Computed values

* chromium in Pm-3n, Sb_Cr (14-fold site), on 1 of 32 sublattice sites: MS-PBEl density of states within about 0.4 eV of the Fermi energy 0.754 states/eV per atom
* TiMoSi₃C₅ in P3m1, Nb_Ti, on 1 of 4 sublattice sites: HSE06 density of states within about 0.4 eV of the Fermi energy 0.231 states/eV per atom
* Ta₃Nb₄Fe in P4/mmm, vanadium substitutional on niobium (14-fold site), on 1 of 16 sublattice sites: r2SCAN (remark: doubtful) density of states within about 0.4 eV of the Fermi energy 1.050 states/eV per atom, spin polarization near the Fermi level 0.62 %, M_tot per cell 2.387 Bohr magnetons, largest atomic spin magnetic moment 2.001 Bohr magnetons
* La₄BiP₂Te in P2/m: r2SCAN+SOC density of states within about 0.4 eV of the Fermi energy 0.344 states/eV per atom